Simulation summary

Crystal & Case & Functional & Remark & Defect formation energy at the electrode Fermi level, referenced to O₂ molecules [eV] \\
\hline
interstitial O in a stack of monoclinic HfO2(010) between TiN(001) electrodes with 3.7 more O per nm² & 1.7 Å from the electrode's outer plane at interface 1, 9.4×10¹³ per cm² & HSE06 & one site in one model; not checked against measurements & -2.15 \\